We ran r2SCAN+rVV10 on orthorhombic SnRb$_{2}$O$_{3}$ in Cmcm, no. 63 and found that its shear modulus is 19 GPa and its Young's modulus is 52 GPa.
When tetragonal SbO$_{2}$F in I4/m, no. 87 is calculated with r2SCAN+rVV10, the shear modulus is 23.2 GPa and the Young's modulus is 57.1 GPa.